Relaxed structures from a DFT study of interstitial O near the interface of amorphous Al2O3 on amorphous InGa3Zn2O8

They can include metastable forms and reference structures, such as a clean host or a free molecule. Learned potentials proposed many of the starting structures, and made any amorphous part.

A periodic cell (Al52Ga30In10O159Zn20, charge -2), relaxed in r2SCAN:
271
Lattice="11 0 0 0 11 0 0 0 25.3497" pbc="T T T"
Ga 8.367 3.9 0.225
O 7.877 9.377 0.218
O 0.285 9.901 0.262
In 2.507 3.898 0.42
Zn 7.597 0.351 0.729
Zn 3.611 0.655 0.681
O 5.615 7.16 0.691
Ga 9.592 9.084 0.922
Ga 5.534 5.211 0.985
Ga 3.444 7.332 0.999
O 3.678 5.459 1.124
O 8.951 5.463 1.123
O 5.78 3.176 1.209
In 10.983 6.193 1.238
O 1.515 7.722 1.169
O 2.987 2.275 1.641
O 8.989 2.806 1.586
Zn 10.927 2.856 1.673
O 3.294 10.046 1.673
O 0.358 0.977 1.762
Zn 1.436 9.7 1.886
O 9.003 10.558 2.127
O 6.284 0.348 2.159
O 0.795 4.454 2.261
O 9.856 7.788 2.303
Ga 6.02 2.084 2.64
O 5.992 5.49 2.812
Zn 8.271 6.33 2.756
O 3.942 7.776 2.766
O 7.27 7.958 3.065
Ga 10.284 0.392 3.189
Zn 8.753 3.539 3.334
Ga 2.805 2.009 3.426
Ga 5.628 7.276 3.377
Ga 3.854 9.802 3.404
In 7.317 9.985 3.446
O 0.374 9.823 3.574
O 0.96 6.736 3.788
O 7.28 2.397 3.932
O 4.618 2.535 3.868
Ga 10.698 8.06 3.941
Zn 4.792 4.595 4.001
Ga 1.254 4.812 4.015
O 2.897 0.323 4.058
O 9.945 1.869 4.287
O 8.647 5.166 4.287
O 5.442 9.698 4.273
Zn 2.804 7.13 4.369
O 1.736 2.95 4.528
O 3.067 5.214 4.621
O 3.065 8.888 5.022
Zn 1.654 10.238 5.044
O 8.655 10.608 4.953
Ga 8.209 1.411 5.247
O 5.21 7.139 5.191
Ga 5.322 2.375 5.618
O 10.016 8.02 5.603
O 5.791 4.17 5.711
O 0.447 4.75 5.713
Zn 10.573 2.994 5.958
Ga 4.857 8.904 5.975
O 6.498 1.082 6.069
In 7.731 4.892 6.187
O 8.665 2.717 6.527
In 2.322 3.987 6.499
Zn 4.74 5.949 6.6
Zn 10.657 6.384 6.62
O 0.947 10.558 6.721
O 3.826 2.369 6.777
O 6.634 9.21 6.76
In 8.809 9.317 6.758
O 4.367 10.544 6.979
Zn 2.262 0.871 7.191
O 9.348 5.219 7.35
O 0.976 2.488 7.378
O 1.162 7.265 7.455
Ga 6.268 10.864 7.527
O 3.371 5.244 7.699
O 6.328 5.812 7.738
O 4.357 7.991 7.792
Ga 0.897 9.024 7.772
O 8.389 0.075 8.062
O 8.407 7.759 8.065
In 8.052 2.2 8.535
Ga 4.391 2.043 8.552
O 10.296 9.344 8.631
Ga 3.938 9.72 8.615
O 6.071 1.371 8.707
Zn 2.728 6.856 8.659
In 6.375 7.784 8.734
O 3.132 0.819 8.972
O 2.208 9.326 9.002
Ga 0.453 2.611 9.169
Ga 5.672 4.848 9.228
Zn 8.933 5.038 9.191
O 7.273 3.975 9.423
O 5.67 9.859 9.377
O 9.733 3.145 9.486
O 4.47 3.455 9.688
Ga 9.253 7.983 9.726
Ga 9.615 10.82 9.699
O 1.581 3.961 9.8
O 0.199 0.872 9.858
O 4.945 6.328 10.048
O 9.963 6.315 10.248
Zn 1.846 10.934 10.205
Zn 6.366 0.281 10.542
O 8.25 0.994 10.514
O 7.562 7.628 10.475
O 2.076 6.932 10.626
Ga 3.031 3.459 10.852
O 9.678 9.449 11.044
In 0.641 5.465 11.079
O 2.983 9.856 11.34
O 2.505 1.849 11.574
In 9.168 2.568 11.613
Zn 7.878 6.275 11.79
Ga 4.49 6.381 11.822
Ga 2.203 8.317 11.875
O 5.372 1.016 12.038
O 10.994 3.563 11.951
O 3.539 4.727 12.092
O 8.292 4.443 12.207
Zn 3.646 0.277 12.437
O 6.091 6.72 12.645
Ga 1.098 1.602 12.787
Ga 9.82 9.051 12.831
O 10.316 1.152 12.865
O 3.522 7.523 12.969
O 0.658 8.363 13.009
O 0.573 5.684 13.24
O 8.572 7.709 13.193
Ga 6.208 1.846 13.405
O 1.984 0.128 13.513
O 8.045 2.101 13.649
Ga 6.789 8.183 13.571
O 6.006 3.653 13.683
Al 0.055 4.08 13.652
Zn 4.14 4.138 13.779
O 6.623 9.988 13.789
Al 7.848 4.057 13.864
O 1.289 2.899 14.078
Al 0.729 7.074 14.253
O 9.734 10.021 14.421
Ga 9.482 0.94 14.585
O 9.585 4.039 14.624
Al 3.771 7.512 14.802
O 7.523 5.55 14.861
O 4.235 5.714 15.031
O 5.546 1.341 15.119
O 5.802 7.619 15.144
O 3.395 9.309 15.099
Al 2.041 10.496 15.124
O 2.124 6.785 15.239
Al 6.524 10.825 15.307
O 10.411 7.289 15.374
O 3.331 3.43 15.509
Al 5.901 5.797 15.644
Al 8.837 6.496 15.69
Al 1.491 2.524 15.84
O 8.11 0.365 15.923
O 10.588 1.907 15.923
Al 2.599 5.139 15.887
Al 9.994 9.004 15.924
O 2.34 0.97 16.045
O 0.718 9.685 16.042
O 8.323 8.204 16.115
Al 4.84 2.691 16.16
O 0.91 4.293 16.164
Al 9.903 3.587 16.404
O 5.857 4.122 16.5
O 5.793 9.816 16.531
Al 4.121 9.377 16.73
Al 6.644 8.215 16.751
O 8.176 2.889 16.945
O 9.074 5.208 16.945
O 4.12 7.673 17.034
O 6.733 6.372 17.212
Al 7.397 4.445 17.351
Al 8.07 1.227 17.473
O 2.739 5.33 17.632
O 4.409 1.943 17.661
O 2.975 10.213 17.657
O 1.651 2.536 17.818
Al 1.218 9.635 17.77
Al 2.781 1.035 17.919
O 10.29 9.126 18.125
O 10.403 3.472 18.227
Al 1.272 4.361 18.215
Al 2.97 7 18.167
O 1.503 7.972 18.235
O 6.644 0.631 18.336
O 9.461 0.829 18.497
Al 0.031 1.815 18.549
O 6.953 8.552 18.476
O 0.989 0.208 18.602
O 0.222 5.754 18.58
Al 7.351 6.843 18.939
Al 9.572 5.072 18.952
Al 10.851 7.452 18.954
O 7.613 4.784 19.086
O 9.094 6.879 19.113
Al 5.241 1.564 19.21
Al 6.484 10.077 19.384
Al 9.562 10.258 19.35
O 3.506 0.945 19.676
O 4.835 9.362 19.664
O 3.561 6.829 19.801
O 1.961 4.264 20.032
O 6.068 2.918 20.126
O 6.063 6.451 20.1
O 8.065 10.09 20.235
O 0.56 1.893 20.271
Al 1.085 0.152 20.486
Al 6.248 4.707 20.516
O 5.822 0.472 20.626
O 2.207 9.746 20.592
O 9.884 4.708 20.677
O 0.295 7.504 20.677
Al 5.011 7.839 20.655
Al 3.882 10.478 20.681
Al 3.029 5.489 20.793
O 10.538 10.326 20.787
Al 1.407 3.056 21.216
O 4.459 4.594 21.362
Al 6.667 1.828 21.481
Al 0.148 5.83 21.529
Al 1.839 8.151 21.533
O 6.356 8.586 21.629
O 1.909 6.249 21.924
O 3.695 8.226 21.898
Al 7.712 9.576 21.897
O 8.348 2.345 21.966
O 7.281 4.88 22.031
Al 8.966 4.218 22.139
O 2.777 2.454 22.236
O 1.114 0.392 22.285
O 0.517 3.987 22.388
O 4.018 10.941 22.486
Al 10.728 10.176 22.6
Al 4.219 3.401 22.653
O 9.197 9.056 22.724
O 5.715 2.472 22.838
O 9.878 6.038 22.762
O 7.203 0.101 22.857
Al 2.582 0.835 23.046
O 0.919 8.824 23.034
O 5.086 6.379 23.385
Al 8.535 1.365 23.461
Al 6.658 5.76 23.451
Al 9.331 7.47 23.55
Al 4.308 7.903 23.49
Al 5.474 10.801 23.533
O 10.035 0.481 23.874
O 9.327 3.766 23.93
O 7.662 7.107 24.044
Al 0.093 3.973 24.061
O 5.471 9.141 24.156
O 4.1 3.49 24.412
O 2.972 8.004 24.629
O 2.164 0.561 24.699
Al 5.758 2.606 24.77
O 6.691 4.567 24.826
Al 1.144 8.384 24.776
O 5.17 0.875 24.89
O 7.587 1.922 24.859
O 0.97 5.178 24.977
O 10.351 7.706 24.98
O 0.562 2.596 25.069
Al 6.667 8.193 25.081
Al 0.456 0.753 25.234

A periodic cell (Al52Ga30In10O159Zn20, charge +1, net moment 1 μB), relaxed in r2SCAN:
271
Lattice="11 0 0 0 11 0 0 0 25.3497" pbc="T T T"
Ga 8.334 3.881 0.231
O 7.833 9.386 0.225
O 0.256 9.916 0.282
In 2.502 3.908 0.402
Zn 7.489 0.321 0.7
Zn 3.592 0.687 0.663
O 5.621 7.199 0.799
Ga 9.553 9.116 0.91
Ga 5.526 5.237 0.96
Ga 3.372 7.332 1.018
O 5.765 3.188 1.209
O 8.894 5.448 1.189
O 3.662 5.469 1.157
In 10.911 6.193 1.191
O 1.462 7.726 1.228
O 8.979 2.818 1.621
O 2.951 2.297 1.656
Zn 10.924 2.895 1.666
O 3.281 10.122 1.728
O 0.337 1.008 1.755
Zn 1.426 9.767 1.884
O 6.254 0.353 2.206
O 8.957 10.554 2.152
O 0.732 4.514 2.328
O 9.826 7.799 2.29
Ga 6.022 2.1 2.625
O 5.975 5.485 2.812
Zn 8.262 6.401 2.792
O 3.874 7.817 2.783
Ga 10.248 0.427 3.147
O 7.232 7.99 3.148
Zn 8.687 3.687 3.272
Ga 5.583 7.276 3.281
Ga 2.785 1.981 3.428
Ga 3.823 9.861 3.453
In 7.267 10.009 3.492
O 0.363 9.891 3.585
O 4.604 2.509 3.852
O 7.249 2.494 3.95
Zn 4.718 4.553 3.888
Ga 10.661 8.165 3.881
O 2.833 0.333 4.14
Ga 1.262 4.756 4.064
O 0.851 6.74 4.088
O 9.964 1.89 4.303
Zn 2.764 7.134 4.333
O 8.664 5.232 4.353
O 5.388 9.774 4.408
O 1.734 2.917 4.565
O 3.058 5.204 4.658
O 2.918 8.915 5.04
O 8.613 10.723 4.956
O 5.108 7.209 5.13
Ga 8.252 1.556 5.218
Zn 1.573 10.344 5.153
O 9.949 8.095 5.542
Ga 5.374 2.397 5.57
O 5.762 4.213 5.634
O 0.514 4.652 5.82
Zn 10.671 2.886 5.886
Ga 4.588 8.839 5.963
O 6.604 1.16 6.132
Zn 0.039 6.512 6.132
In 7.669 4.904 6.177
Zn 4.754 5.886 6.409
O 8.691 2.921 6.537
In 2.406 3.838 6.553
In 9.135 9.615 6.715
O 0.539 10.282 6.732
O 3.957 2.373 6.759
O 4.509 10.417 7.009
O 9.355 5.921 7.143
O 7.106 9.17 7.24
O 1.418 7.086 7.364
Ga 6.281 10.793 7.385
O 0.895 2.455 7.475
O 6.352 5.971 7.594
Zn 1.468 0.589 7.796
O 3.638 5.076 7.753
O 4.243 8.004 7.777
Ga 0.853 8.723 7.806
O 8.894 0.266 8.111
O 9.829 5.349 8.239
Ga 4.408 1.874 8.471
In 8.005 2.19 8.524
O 10.102 8.722 8.453
O 6.099 1.134 8.714
Zn 2.874 6.704 8.707
Ga 3.85 9.74 8.694
In 6.198 7.797 8.772
O 3.116 0.686 8.9
Ga 5.397 4.804 8.916
O 2.028 9.456 8.957
O 7.077 3.973 9.08
Ga 0.336 2.728 9.262
O 5.481 9.661 9.642
O 0.252 0.851 9.74
O 9.602 3.122 9.654
O 4.465 3.272 9.65
O 1.589 3.947 9.844
Ga 9.575 10.942 9.838
Zn 8.579 4.978 9.857
O 4.879 6.283 9.946
O 7.806 7.201 9.935
Ga 9.516 7.871 9.963
Zn 1.911 0.016 10.393
Zn 6.27 0.194 10.594
O 8.165 0.954 10.606
O 2.109 6.916 10.605
O 10.016 6.267 10.677
Ga 3.07 3.331 10.837
O 9.793 9.463 10.989
In 0.776 5.381 11.24
O 3.024 9.791 11.33
O 2.437 1.735 11.508
In 9.171 2.503 11.749
Ga 4.441 6.375 11.752
Zn 7.872 6.42 11.873
Ga 2.194 8.287 11.885
O 5.289 1.044 12.045
O 8.18 4.473 12.045
O 3.531 4.679 12.029
O 10.983 3.515 12.099
O 6.068 6.988 12.39
Zn 3.677 0.153 12.549
O 10.296 0.988 12.831
Ga 1.065 1.534 12.788
Ga 9.877 9.154 12.866
O 3.483 7.464 12.968
O 8.48 7.929 13.006
O 0.631 8.339 12.989
O 0.707 5.642 13.327
Ga 6.169 1.877 13.389
O 1.962 0.04 13.492
O 8.023 2.122 13.602
O 5.992 3.7 13.618
Ga 6.706 8.318 13.553
Zn 4.106 4.145 13.765
Al 7.822 4.117 13.779
O 6.536 10.109 13.772
Al 0.167 4.065 13.874
O 1.379 2.773 14.043
Al 0.721 7.082 14.285
O 9.719 10.029 14.477
Ga 9.454 0.931 14.616
O 9.519 4.033 14.564
O 7.502 5.642 14.738
Al 3.753 7.524 14.807
O 4.212 5.727 14.997
O 5.514 1.404 15.111
O 5.771 7.647 15.086
O 3.406 9.323 15.087
Al 2.034 10.483 15.137
O 2.11 6.852 15.29
O 10.346 7.295 15.33
Al 6.469 10.888 15.326
O 3.311 3.459 15.511
Al 5.888 5.816 15.602
Al 8.776 6.517 15.712
Al 1.516 2.525 15.818
O 0.833 4.312 15.84
Al 2.542 5.162 15.85
O 8.066 0.404 15.914
O 10.558 1.923 15.879
O 2.335 0.964 16.042
Al 9.982 9.001 15.982
O 0.721 9.662 16.039
O 8.287 8.236 16.09
Al 4.813 2.729 16.17
Al 9.839 3.587 16.369
O 5.858 4.152 16.451
O 5.768 9.831 16.52
Al 6.619 8.239 16.738
Al 4.105 9.374 16.736
O 9.031 5.204 16.909
O 8.148 2.894 16.958
O 4.112 7.663 17.024
O 6.736 6.394 17.157
Al 7.365 4.446 17.356
Al 8.036 1.237 17.484
O 2.641 5.32 17.598
O 4.386 1.979 17.666
O 2.965 10.217 17.658
O 1.626 2.595 17.758
Al 1.215 9.645 17.769
Al 2.764 1.048 17.913
Al 2.936 6.992 18.148
O 10.258 9.141 18.086
O 10.401 3.497 18.183
O 1.476 7.979 18.236
O 6.608 0.643 18.332
Al 1.275 4.357 18.35
O 9.441 0.837 18.481
Al 0.003 1.828 18.523
O 6.922 8.563 18.464
O 0.983 0.239 18.571
O 0.204 5.752 18.592
Al 9.544 5.082 18.947
Al 7.328 6.859 18.926
Al 10.832 7.46 18.951
O 7.586 4.809 19.077
O 9.075 6.891 19.071
Al 5.213 1.589 19.216
Al 9.529 10.265 19.339
Al 6.455 10.091 19.377
O 3.476 0.968 19.671
O 4.81 9.376 19.668
O 3.534 6.817 19.781
O 6.038 2.943 20.134
O 1.969 4.261 20.07
O 6.04 6.469 20.09
O 0.552 1.921 20.237
O 8.035 10.094 20.229
Al 1.068 0.173 20.468
Al 6.222 4.73 20.526
O 5.793 0.492 20.629
Al 4.983 7.853 20.649
O 2.189 9.765 20.596
O 9.854 4.724 20.672
O 0.259 7.525 20.676
Al 3.865 10.505 20.677
Al 3.014 5.517 20.828
O 10.523 10.34 20.761
Al 1.381 3.047 21.244
O 4.447 4.635 21.405
Al 6.644 1.847 21.483
Al 0.109 5.853 21.528
Al 1.804 8.169 21.534
O 6.32 8.591 21.649
O 1.863 6.263 21.931
O 3.663 8.194 21.902
Al 7.681 9.584 21.894
O 8.324 2.361 21.98
O 7.255 4.901 22.037
Al 8.943 4.232 22.146
O 1.079 0.429 22.268
O 2.76 2.464 22.255
O 0.474 3.989 22.39
O 3.993 10.943 22.491
Al 10.703 10.194 22.581
Al 4.202 3.41 22.662
O 9.174 9.074 22.716
O 5.695 2.478 22.85
O 9.848 6.049 22.767
O 7.18 0.106 22.867
Al 2.554 0.836 23.042
O 0.894 8.852 23.041
Al 8.509 1.365 23.465
Al 6.635 5.777 23.457
O 5.06 6.4 23.511
Al 9.298 7.489 23.539
Al 4.259 7.917 23.507
Al 5.451 10.8 23.532
O 10.017 0.492 23.878
O 9.303 3.793 23.952
Al 0.067 3.984 24.062
O 7.639 7.12 24.06
O 5.422 9.149 24.18
O 4.088 3.494 24.425
O 2.138 0.564 24.699
O 2.923 8.021 24.663
Al 5.747 2.613 24.767
O 6.673 4.58 24.834
Al 1.102 8.408 24.787
O 5.181 0.871 24.912
O 7.576 1.936 24.877
O 0.95 5.182 24.992
O 10.316 7.721 24.98
O 0.549 2.617 25.078
Al 6.624 8.195 25.085
Al 0.424 0.772 25.219

A periodic cell (Al52Ga30In10O159Zn20), relaxed in r2SCAN:
271
Lattice="11 0 0 0 11 0 0 0 25.3497" pbc="T T T"
Ga 8.357 3.906 0.227
O 7.87 9.376 0.219
O 0.267 9.907 0.27
In 2.509 3.91 0.435
Zn 7.59 0.336 0.714
Zn 3.59 0.682 0.672
O 5.619 7.204 0.743
Ga 9.583 9.081 0.927
Ga 5.536 5.244 0.953
Ga 3.413 7.353 1.009
O 3.679 5.481 1.149
O 8.943 5.465 1.149
O 5.779 3.192 1.203
In 10.975 6.187 1.223
O 1.497 7.736 1.184
O 8.969 2.817 1.604
O 2.973 2.289 1.667
Zn 10.917 2.856 1.699
O 3.276 10.091 1.694
O 0.344 0.972 1.772
Zn 1.419 9.746 1.89
O 8.988 10.544 2.134
O 6.298 0.355 2.167
O 0.781 4.463 2.299
O 9.872 7.785 2.327
Ga 6.034 2.09 2.611
O 6.012 5.508 2.788
Zn 8.298 6.389 2.766
O 3.921 7.822 2.78
O 7.272 7.988 3.133
Ga 10.268 0.374 3.189
Zn 8.702 3.649 3.286
Ga 5.621 7.288 3.314
Ga 3.822 9.839 3.419
Ga 2.812 2.006 3.45
In 7.299 10.011 3.474
O 0.384 9.832 3.608
O 1.017 6.725 3.843
O 7.268 2.445 3.945
O 4.638 2.529 3.853
Zn 4.789 4.572 3.901
Ga 10.762 8.051 3.934
Ga 1.279 4.824 4.043
O 2.837 0.328 4.099
O 9.985 1.907 4.26
O 8.727 5.226 4.305
O 5.406 9.781 4.309
Zn 2.853 7.134 4.39
O 1.73 2.946 4.557
O 3.113 5.189 4.658
O 8.743 10.706 4.888
O 5.141 7.195 5.149
O 3.004 8.918 5.082
Zn 1.627 10.304 5.136
Ga 8.292 1.527 5.228
Ga 5.485 2.441 5.55
O 5.908 4.253 5.602
O 10.149 7.994 5.639
Zn 10.708 2.932 5.825
O 0.516 4.722 5.788
Ga 4.768 8.905 5.946
O 6.646 1.154 6.13
In 7.81 5.002 6.203
Zn 4.809 5.845 6.436
O 8.773 2.837 6.537
In 2.43 3.892 6.494
O 6.775 9.296 6.516
Zn 10.754 6.314 6.62
In 9.255 9.588 6.633
O 4.018 2.454 6.699
O 0.561 10.299 6.709
O 4.54 10.52 6.976
O 7.599 8.357 7.31
O 0.955 2.471 7.411
O 9.207 5.678 7.501
O 1.313 7.057 7.544
Ga 6.353 10.866 7.517
Zn 1.542 0.622 7.713
O 3.582 5.108 7.726
O 6.301 5.856 7.698
O 4.312 8.04 7.811
Ga 0.883 8.76 7.815
O 8.534 0.091 8.043
Ga 4.396 1.95 8.408
In 8.049 2.255 8.509
O 10.166 8.999 8.589
Ga 3.919 9.782 8.593
O 6.1 1.309 8.725
Zn 2.909 6.702 8.702
O 3.133 0.747 8.878
In 6.195 7.679 8.861
O 2.112 9.485 8.914
Ga 5.512 4.756 9.037
Ga 0.384 2.713 9.187
O 7.186 3.985 9.304
Zn 8.815 5.157 9.305
O 5.725 9.8 9.365
O 9.688 3.216 9.54
O 0.22 0.805 9.598
O 4.467 3.294 9.66
Ga 9.565 10.828 9.7
O 1.618 3.924 9.828
O 4.894 6.252 9.985
O 7.852 7.188 10.019
Ga 9.543 7.896 9.964
Zn 1.916 0.009 10.322
O 10.241 6.255 10.277
Zn 6.342 0.325 10.537
O 8.263 1.006 10.501
O 2.293 6.891 10.715
Ga 3.067 3.311 10.837
O 9.724 9.46 11.04
In 0.819 5.38 11.216
O 3.062 9.8 11.296
O 2.426 1.7 11.487
In 9.181 2.595 11.661
Ga 4.306 6.39 11.748
Zn 7.755 6.281 11.799
Ga 2.216 8.336 11.941
O 5.329 1.032 12.031
O 0.016 3.532 12.073
O 3.495 4.645 12.057
O 8.237 4.465 12.154
O 5.995 6.956 12.374
Zn 3.683 0.177 12.512
O 10.287 1.041 12.813
Ga 1.062 1.515 12.783
Ga 9.817 9.089 12.879
O 3.468 7.497 13.046
O 8.466 7.813 13.007
O 0.622 8.332 12.985
O 0.696 5.645 13.311
Ga 6.191 1.861 13.396
O 1.978 0.021 13.483
Ga 6.697 8.249 13.532
O 8.037 2.103 13.602
O 5.998 3.674 13.655
Al 0.173 4.056 13.848
Zn 4.124 4.138 13.775
Al 7.845 4.079 13.831
O 6.559 10.048 13.77
O 1.385 2.763 14.035
Al 0.738 7.074 14.282
O 9.716 10.018 14.46
Ga 9.454 0.938 14.581
O 9.548 4.016 14.591
O 7.504 5.601 14.784
Al 3.758 7.516 14.869
O 4.213 5.709 15.024
O 5.521 1.365 15.106
O 5.785 7.616 15.102
O 3.416 9.323 15.114
Al 2.045 10.476 15.136
O 2.105 6.829 15.313
O 10.359 7.29 15.322
Al 6.487 10.848 15.311
O 3.321 3.435 15.514
Al 5.891 5.792 15.625
Al 8.798 6.497 15.703
Al 1.518 2.51 15.812
O 0.851 4.295 15.849
O 8.076 0.386 15.905
O 10.572 1.905 15.881
Al 2.551 5.138 15.858
O 2.341 0.953 16.041
Al 9.988 8.996 15.97
O 0.723 9.659 16.035
O 8.304 8.212 16.099
Al 4.825 2.701 16.165
Al 9.863 3.574 16.375
O 5.862 4.125 16.474
O 5.785 9.809 16.524
Al 6.638 8.218 16.741
Al 4.119 9.375 16.759
O 9.048 5.197 16.921
O 8.163 2.883 16.952
O 4.099 7.654 17.011
O 6.731 6.375 17.181
Al 7.38 4.433 17.36
Al 8.045 1.221 17.473
O 2.655 5.301 17.606
O 4.396 1.952 17.662
O 2.966 10.211 17.669
O 1.637 2.582 17.761
Al 1.216 9.638 17.768
Al 2.77 1.04 17.916
Al 2.933 6.977 18.145
O 10.269 9.134 18.09
O 10.416 3.487 18.188
O 1.481 7.971 18.233
O 6.622 0.628 18.332
Al 1.283 4.345 18.353
O 9.45 0.832 18.476
Al 0.013 1.817 18.523
O 6.934 8.547 18.469
O 0.986 0.23 18.572
O 0.215 5.746 18.586
Al 9.556 5.074 18.948
Al 7.338 6.843 18.934
Al 10.84 7.451 18.953
O 7.604 4.791 19.082
O 9.085 6.881 19.081
Al 5.224 1.571 19.214
Al 9.545 10.264 19.338
Al 6.466 10.073 19.387
O 4.809 9.365 19.642
O 3.48 0.96 19.673
O 3.543 6.806 19.773
O 6.053 2.922 20.131
O 1.973 4.253 20.073
O 6.045 6.449 20.088
O 0.562 1.915 20.237
O 8.053 10.1 20.225
Al 1.081 0.167 20.469
Al 6.231 4.709 20.528
O 5.795 0.472 20.623
Al 4.992 7.843 20.632
O 2.196 9.756 20.588
O 9.876 4.713 20.671
O 0.274 7.513 20.674
Al 3.873 10.49 20.674
Al 3.027 5.506 20.825
O 10.535 10.335 20.763
Al 1.39 3.039 21.25
O 4.455 4.612 21.392
Al 6.654 1.825 21.487
Al 0.127 5.843 21.536
Al 1.817 8.164 21.533
O 6.34 8.598 21.599
O 1.883 6.258 21.93
O 3.68 8.202 21.884
Al 7.697 9.584 21.89
O 8.336 2.356 21.967
O 7.272 4.891 22.03
Al 8.959 4.224 22.143
O 1.095 0.423 22.265
O 2.77 2.459 22.257
O 0.488 3.982 22.398
O 4 10.937 22.485
Al 10.714 10.193 22.586
Al 4.21 3.407 22.67
O 9.186 9.069 22.714
O 7.187 0.115 22.845
O 5.703 2.473 22.845
O 9.857 6.046 22.762
Al 2.566 0.832 23.047
O 0.906 8.846 23.034
Al 6.652 5.775 23.447
O 5.077 6.394 23.443
Al 8.526 1.375 23.46
Al 9.318 7.485 23.546
Al 4.287 7.916 23.488
Al 5.459 10.812 23.531
O 10.025 0.489 23.87
O 9.316 3.774 23.941
O 7.651 7.122 24.041
Al 0.082 3.967 24.075
O 5.459 9.15 24.144
O 4.097 3.501 24.429
O 2.956 8.026 24.637
O 2.142 0.561 24.698
Al 5.753 2.607 24.772
O 6.69 4.588 24.828
Al 1.129 8.404 24.78
O 5.16 0.879 24.898
O 7.579 1.925 24.864
O 0.97 5.173 24.984
O 10.338 7.709 24.984
O 0.544 2.6 25.095
Al 6.651 8.206 25.073
Al 0.433 0.76 25.235
